First-principles data

r2SCAN+rVV10 gives an adsorbed niobium cluster of 5 atoms on single-layer WSe2 (lowest flat-lying form) (remark: the program warned about an electronic state) a closest Nb···Nb contact within the cluster of 2.22 angstrom, a d_min(Se_surf) of 2.60 angstrom, a Q_Bader of the cluster of 1.11 e, a net spin magnetization of the cluster by Hirshfeld partitioning of 0.8 μB and an adhesion energy of the cluster to the support, without cluster relaxation energy (positive = attractive) of 3.78 eV.